Formula; Space group; Case; Functional; Result
Cu3SbTe4; No. 215; -; r2SCAN; "density of states within about 0.4 eV of the Fermi energy 0.414 states/eV per atom; highest zone-center phonon frequency of the computed cell 174.1 cm-1"
intermetallic VW; No. 65; -; HSE06; "density of states within about 0.4 eV of the Fermi energy 0.724 states/eV per atom; highest zone-center phonon frequency of the computed cell 312.9 cm-1"
BiSb3Sc6Te2; No. 5; -; HSE06; "density of states within about 0.4 eV of the Fermi energy 0.351 states/eV per atom; excess enthalpy over a mechanical mixture of Immm Sc3Sb2Te and Immm Sc3Bi2Te 0.016 meV atom⁻¹"
intermetallic Sr2PdPtSn6; No. 38; -; PBEsol; "density of states within about 0.4 eV of the Fermi energy 0.342 states/eV per atom; highest zone-center phonon frequency of the computed cell 201.9 cm-1; excess enthalpy over a mechanical mixture of I4mm SrPdSn3 and I4mm SrPtSn3 0.652 meV atom⁻¹"
4Hb-tantalum disulphide; -; -; r²SCAN+D3(BJ); density of states within about 0.4 eV of the Fermi energy 0.512 states/eV per atom
intermetallic Hf2NbRh6Zn3; No. 71; uniaxially strained by -0.75% along [010]; r2SCAN; "density of states within about 0.4 eV of the Fermi energy 0.417 states/eV per atom; energy relative to the unstrained structure 0.216 meV atom⁻¹; σ (uniaxial, tension positive) -0.753 GPa"
Y2ScRh3Ni6; C2/m; -; GAM; "density of states within about 0.4 eV of the Fermi energy 1.115 states/eV per atom; DOS spin polarization near E_F -48.37 %; largest on-site spin moment 0.522 μ_B; excess enthalpy over a mechanical mixture of P4/mmm ScRhNi2 and P4/mmm YRhNi2 7.313 meV atom⁻¹"
Zr4Ta4CuAu3; I4mm; -; r2SCAN; density of states within about 0.4 eV of the Fermi energy 0.787 states/eV per atom
ordered Hf0.5Ti0.5NiSi4; No. 10; -; r²SCAN+rVV10; "density of states within about 0.4 eV of the Fermi energy 0.329 states/eV per atom; excess enthalpy over a mechanical mixture of R-3m TiNiSi4 and R-3m HfNiSi4 6.350 meV atom⁻¹"
ordered PbGe0.5Si0.5Te4; No. 12; -; PBEsol; density of states within about 0.4 eV of the Fermi energy 0.379 states/eV per atom
ruthenium monoaluminide (RuAl); No. 123; -; revTPSS; density of states within about 0.4 eV of the Fermi energy 0.757 states/eV per atom
HfTiW4; F-43m; -; vdW-DF2; density of states within about 0.4 eV of the Fermi energy 0.510 states/eV per atom
Ge2PdSiSr; No. 42; -; TPSS; density of states within about 0.4 eV of the Fermi energy 0.342 states/eV per atom
C2Hf3N4V3; No. 156; keeping the Ti3V3C2N4 lattice; r²SCAN+SOC; density of states within about 0.4 eV of the Fermi energy 0.399 states/eV per atom
intermetallic Ta3W2Rh; No. 123; -; HSE06; density of states within about 0.4 eV of the Fermi energy 0.486 states/eV per atom
CSiSn2; No. 156; -; optPBE-vdW; density of states within about 0.4 eV of the Fermi energy 0.195 states/eV per atom